Computed values

When MnS (space group R-3m) (using the MnSe cell parameters) is calculated with PBEsol+U, the maximum local spin moment is 4.564 μB. In experiments on unstrained MnS (α, Fm-3m), the ordered moment is 5 μB (for Mn, 4.2 K).